Calculated properties

A neutral vacant C site (VC) in Pu2C3-type La2C3 (La-rich environment, 40 atoms per supercell) was studied in PET-OMat-S (machine-learned potential), where its E_f equals 0.71 eV.
Within DFT-PBEsol, a neutral Zn-on-Cd antisite (ZnCd) (site 2 of 3) in trigonal ZnCd5O6 (No. 164) (36-site supercell, all Δμ = 0 relative to the elemental phases) is found to have an E_f of -0.35 eV.
A neutral vacant Sc site (VSc) in cubic ScN (Sc-rich environment, 32 atoms per supercell) was studied in DFT-PBEsol, where its E_f equals 9.64 eV.
Within r2SCAN+rVV10, a neutral native N interstitial (N_{i}) in tetragonal Al2GaInN4 (No. 111) (64-site supercell, all Δμ = 0 relative to the elemental phases) (remark: doubtful: it includes the strain energy of another functional's geometry) is found to have an E_f of 3.70 eV.